Calculated properties

compound	symmetry	case	method	remark	result
In<sub>3</sub>PAsSb	Imm2, No. 44	(100) face, 8.9 Å thin film	PET-OMAD-S+D3(BJ) (machine-learned potential)	-	surface energy σ 0.74 J/m2
TaSiC<sub>2</sub>	R3m, No. 160	-	rev-vdW-DF2	-	average DOS within approximately ±0.2 eV of the Fermi level 0.392 states/eV per atom; average Fermi velocity 3.594 10⁵ m/s
low cristobalite (SiO<sub>2</sub>)	-	substitutional Sb on the Si site (Sb<sub>Si</sub>), site fraction 1/8	PBEsol+D3	doubtful: it includes the strain energy of another functional's geometry	substitution energy 5.91 eV
TiS	-	slab cut parallel to the (11-20) plane, ~8 Å thick, outermost S replaced by O	LDA	doubtful	average DOS within approximately ±0.2 eV of the Fermi level 0.529 states/eV per atom